In7As5Sb2 (R3m) by PET-OMAD-S+D3(BJ) (machine-learned potential) -> single-crystal elastic constant C44 20.37 GPa, Poisson's ratio from the Hill-averaged bulk and shear moduli 0.319, hardness (Vickers, empirical estimate) 3.420 GPa, v_L (polycrystal) 3.825 km/s, transverse elastic wave velocity in the polycrystal 1.974 km/s, Debye temperature derived from elastic moduli 214.1 K
SrCu2S4 (I41/a) by MACE-MPA-0 (machine-learned potential) -> single-crystal elastic constant C44 15.38 GPa, Poisson's ratio from the Hill-averaged bulk and shear moduli 0.373, v_L (polycrystal) 4.591 km/s, transverse elastic wave velocity in the polycrystal 2.068 km/s, Debye temperature derived from elastic moduli 248.9 K
MgCd6S7 (R3m) by PET-OMAD-S (machine-learned potential) -> single-crystal elastic constant C44 14.38 GPa, Poisson's ratio from the Hill-averaged bulk and shear moduli 0.374, v_L (polycrystal) 4.252 km/s, transverse elastic wave velocity in the polycrystal 1.909 km/s, Debye temperature derived from elastic moduli 221.0 K
ScInGaCoO6 (R3) by PET-OMat-S (machine-learned potential) -> single-crystal elastic constant C44 88.09 GPa, Poisson's ratio from the Hill-averaged bulk and shear moduli 0.295, v_L (polycrystal) 6.997 km/s, transverse elastic wave velocity in the polycrystal 3.771 km/s, Debye temperature derived from elastic moduli 565.1 K
BaMoPO6 (P-31c) by PET-OMat-S (machine-learned potential) -> single-crystal elastic constant C44 38.83 GPa, Poisson's ratio from the Hill-averaged bulk and shear moduli 0.307, v_L (polycrystal) 6.121 km/s, transverse elastic wave velocity in the polycrystal 3.231 km/s, Debye temperature derived from elastic moduli 444.6 K
Sc2Ir3In2 (R3m) by MACE-MPA-0 (machine-learned potential) -> single-crystal elastic constant C44 52.10 GPa, Poisson's ratio from the Hill-averaged bulk and shear moduli 0.318, v_L (polycrystal) 4.163 km/s, transverse elastic wave velocity in the polycrystal 2.149 km/s, Debye temperature derived from elastic moduli 269.5 K
Cd6ZnTe7 (R3m) by Stillinger-Weber (force field) -> single-crystal elastic constant C44 17.43 GPa, Poisson's ratio from the Hill-averaged bulk and shear moduli 0.305, v_L (polycrystal) 3.482 km/s, transverse elastic wave velocity in the polycrystal 1.844 km/s, Debye temperature derived from elastic moduli 191.2 K
Mg4AuCu2Ga (R-3m) by MACE-MPA-0 (machine-learned potential) -> single-crystal elastic constant C44 21.80 GPa, Poisson's ratio from the Hill-averaged bulk and shear moduli 0.324, v_L (polycrystal) 3.957 km/s, transverse elastic wave velocity in the polycrystal 2.021 km/s, Debye temperature derived from elastic moduli 262.3 K
In2Ga2AsSb3 (R-3m), on the lattice of In2Ga2PSb3 by DFT (PBEsol) -> single-crystal elastic constant C44 34.81 GPa, Poisson's ratio from the Hill-averaged bulk and shear moduli 0.351, v_L (polycrystal) 3.770 km/s, transverse elastic wave velocity in the polycrystal 1.807 km/s, Debye temperature derived from elastic moduli 211.3 K
Zn4SSe2Te (I-42m) by PET-MAD-S 1.6 (machine-learned potential) -> single-crystal elastic constant C44 39.71 GPa, Poisson's ratio from the Hill-averaged bulk and shear moduli 0.288, v_L (polycrystal) 4.352 km/s, transverse elastic wave velocity in the polycrystal 2.374 km/s, Debye temperature derived from elastic moduli 276.3 K
CdZn3Se4 (I-42m) by MACE-MPA-0 (machine-learned potential) -> single-crystal elastic constant C44 31.35 GPa, Poisson's ratio from the Hill-averaged bulk and shear moduli 0.318, v_L (polycrystal) 3.932 km/s, transverse elastic wave velocity in the polycrystal 2.031 km/s, Debye temperature derived from elastic moduli 230.9 K
MgMnSi (P4/nmm) by PET-OMat-S (machine-learned potential) -> single-crystal elastic constant C44 50.11 GPa, Poisson's ratio from the Hill-averaged bulk and shear moduli 0.263, v_L (polycrystal) 6.441 km/s, transverse elastic wave velocity in the polycrystal 3.653 km/s, Debye temperature derived from elastic moduli 485.0 K
Nb3Fe2Ni (I4/mmm) by SevenNet-l3i5 (machine-learned potential) -> single-crystal elastic constant C44 22.91 GPa, Poisson's ratio from the Hill-averaged bulk and shear moduli 0.433, v_L (polycrystal) 4.937 km/s, transverse elastic wave velocity in the polycrystal 1.694 km/s, Debye temperature derived from elastic moduli 234.8 K
CoAl2 (Fm-3m) by r2SCAN meta-GGA -> single-crystal elastic constant C44 52.49 GPa, Poisson's ratio from the Hill-averaged bulk and shear moduli 0.309, v_L (polycrystal) 6.878 km/s, transverse elastic wave velocity in the polycrystal 3.617 km/s, Debye temperature derived from elastic moduli 491.7 K
MgAl2ZrO6 (P-3m1) by rigid-ion Morse (force field) -> single-crystal elastic constant C44 103.5 GPa, Poisson's ratio from the Hill-averaged bulk and shear moduli 0.344, v_L (polycrystal) 8.224 km/s, transverse elastic wave velocity in the polycrystal 4.006 km/s, Debye temperature derived from elastic moduli 609.5 K
Ta5Mn4Ni (P4/mmm) by PET-OMat-S (machine-learned potential) -> single-crystal elastic constant C44 70.64 GPa, Poisson's ratio from the Hill-averaged bulk and shear moduli 0.335, v_L (polycrystal) 4.965 km/s, transverse elastic wave velocity in the polycrystal 2.474 km/s, Debye temperature derived from elastic moduli 339.8 K